Task: estimate the r2SCAN+rVV10 result for C14H10Br2Cu2N4 (P21/c, monoclinic).
Answer: closest C–H contact distance 1.08 angstrom, closest C–N contact distance 1.33 angstrom, C–C nearest-neighbor distance 1.38 angstrom, closest Cu–N contact distance 1.93 angstrom and closest Cu–Br contact distance 2.41 angstrom